compound & symmetry & case & functional & remark & result \\
\hline
CoCu$_{4}$NiSn$_{2}$ & Amm2 & 1 + 1 superlattice & PBE & - & formation energy from the elements 0.00 eV/atom \\
Ba2Sb & I4/mmm & - & PBEsol & - & volume 41.0 Å³ per atom \\
Al2AsP & P4/mmm & 1 + 1 superlattice & PBEsol & - & DOS near E$_{F}$ (about ±0.4 eV) 0.344 states/eV per atom \\
ordered AlSe$_{0.5}$S$_{0.5}$ & - & two-dimensional (2D) nanosheet & BLYP+D3 & doubtful: it includes the strain energy of another functional's geometry & formation energy from the elements -1.02 eV/atom \\
cubic AlLaO$_{3}$ & Pm$\bar{3}$m & - & r2SCAN & - & electron band mass 0.56 m0 \\
ordered WGe$_{0.25}$Si$_{1.75}$ & Imm2 & - & r2SCAN & - & formation energy from the elements -0.24 eV/atom \\
titanium monosulfide & Cmcm & - & PBEsol & doubtful: the average over energy may be far from the value at the Fermi level itself, and can even change the other way & DOS near E$_{F}$ (about ±0.4 eV) 0.560 states/eV per atom \\
Hf2Ti2CN & P2 & 2 + 2 superlattice & AM05 & - & formation energy from the elements -1.06 eV/atom \\
matlockite-type BaFBr & P4/nmm & - & LDA & - & hole effective mass m$_{h}$* harmonically averaged over directions 1.025 m0 \\
BaNi2As2 & C2/m & - & r2SCAN & doubtful: it includes the strain energy of another functional's geometry & formation energy from the elements -0.73 eV/atom \\
AgPd & P3m1 & 2 + 2 superlattice & MACE-MPA-0 (machine-learned potential) & - & volume 16.7 Å³ per atom \\
TaTiW & Imma & - & PBEsol & - & volume 16.6 Å³ per atom \\
O$_{3}$PV & - & two-dimensional (2D) nanosheet, two layers, parallel, O over a deeper O & PBE+D3(BJ) & doubtful: the run may have ended in a false, metastable or unconverged electronic or spin state & maximum local spin moment 2.256 μB \\
GaIn$_{2}$O$_{6}$Sc & P$\bar{6}$m2 & 1 + 1 superlattice & PBE & - & calculated energy gap 1.93 eV \\
Al$_{2}$AsB$_{2}$N$_{2}$P & P3m1 & 2 + 2 superlattice & PBEsol & doubtful: the gap is so narrow that the bands may be inverted & electron band mass 0.27 m0 \\
Hf$_{2}$O$_{8}$TiZr & P$\bar{4}$m2 & 1 + 1 superlattice & GLLB-SC & doubtful & hole effective mass m$_{h}$* harmonically averaged over directions 1.487 m0 \\